Computed values

According to WC, copper aluminate spinel (+1% [001] uniaxial strain) has a magnetic moment per atom of 0.14 μB per atom.

At the PBEsol level, LuAu3As2 (space group C2/m) (external pressure of 10 GPa) shows an a of 15.13 angstrom, a lattice parameter b of 4.220 angstrom, a c lattice constant of 7.023 angstrom, a mass density of 14.13 g/cm3, a mean nearest-neighbor separation of 2.556 angstrom and a shortest Lu–neighbor distance in the first coordination shell of 2.774 angstrom.